DFT results

When trichloro(cyclopentadienyl)hafnium adsorbed on methylated amorphous SiO2 (a model of SiOCH), with 2.8 Si-CH3 and 1.4 OH per nm² (1.45 nm² cell) is calculated with transition-state theory on HSE06-D3(BJ)//r²SCAN+rVV10 (remark: not checked against measurements; one patch of a glass that a learned potential made; the slab may have a lower form), the Arrhenius activation energy of molecular desorption (250 °C) is 0.80 eV, the log10 of the rate constant of molecular desorption in s⁻¹ (150 °C) is 9.2, the log10 of the rate constant of molecular desorption in s⁻¹ (250 °C) is 11.0, the log10 of the rate constant of molecular desorption in s⁻¹ (350 °C) is 12.2 and the log10 of the rate constant of molecular desorption in s⁻¹ (450 °C) is 13.1.

We ran r²SCAN ΔSCF on an O atom (of a hydroxyl; neighbours Zn at 1.95 Å (which has 4 O), In at 2.17 Å (4 O); H at 0.984 Å; 0.98 Å from the defect) at interstitial H (charge -1; as a hydroxyl; nearest metals Ga at 2.5 Å, Zn at 2.5 Å, In at 2.6 Å, In at 2.6 Å and Zn at 3.3 Å) in InGaZnO4 quenched into the amorphous state at 3 K ps⁻¹ (remark: a learned potential made the glass; it may ionize in a larger cell; metals trap two of the electrons, and in HSE06 such forms are almost never as stable as charge +1; without the cell's charged background, about 0.2 eV higher per unit of positive charge) and found that its core-level O 1s binding-energy shift (relative to its element's mean in the defect-free film) is 0.02 eV.

When the band of the bend of SiH bonded to three Si (8 modes per cell) on Si(100)-(2×1), with one NH2 and one H on each dimer, and every NH2 on the same side of the row (1.2 nm² cell) is calculated with rev-vdW-DF2, the harmonic wavenumber (intensity-weighted mean) is 588 cm-1.

We ran r²SCAN on HSE06 geometries on interstitial B in monoclinic HfO2 in P21/c (charge 0, spin 1/2, about C1 symmetry, nucleus: Hf with 7 O at 2.06 to 2.36 Å and 1 B at 2.39 Å, 2.39 Å from the atom with the most spin) (remark: hardly checked against measurements for such a metal; this charge is never the stable one; the orbital term is left out, and may be large; the isotropic part lacks core polarization) and found that its isotropic ¹⁷⁷Hf hyperfine coupling a is -30.9 MHz and its axial ¹⁷⁷Hf hyperfine coupling b (A∥ = a + 2b) is -0.92 MHz.